Simulation summary

With HSE06 on r²SCAN geometries, we obtain for an In atom (neighbours O at 2.05, 2.15, 2.16, 2.21 and 2.39 Å; nearest metal Zn at 2.93 Å; 2.14 Å from the defect) at an O vacancy (charge +1; the missing O was bonded to 3 In and 1 Ga; nearest metals In at 2.0 Å, In at 2.1 Å, In at 2.4 Å, Ga at 2.4 Å and Ga at 2.9 Å) in am-InGaZnO₄ (remark: not checked against measurements; a learned potential made the glass; this method's Ga and In couplings were 30 to 70% too small in two measured radicals; the isotropic part lacks core polarization; this form is never the stable one in HSE06) a ¹¹⁵In Fermi contact hyperfine coupling of 392 MHz, a ¹¹⁵In hyperfine interaction along the principal axis of weakest coupling of 364 MHz, a principal hyperfine parameter A_ii of ¹¹⁵In (second largest in magnitude) of 366 MHz and a ¹¹⁵In hyperfine coupling tensor principal component (largest in magnitude) of 445 MHz.